Simulation summary

compound & symmetry & method & volume [Å³/atom] \\
\hline
monoclinic Fe3KSiO7 & Cm & r2SCAN meta-GGA & 14 \\
monoclinic Cs2As4O7 & C2 & r2SCAN meta-GGA & 21 \\
ScMgIn & F-43m & r2SCAN meta-GGA & 26 \\
tetragonal CrRb2Cl5 & I4mm & r2SCAN+rVV10 & 30 \\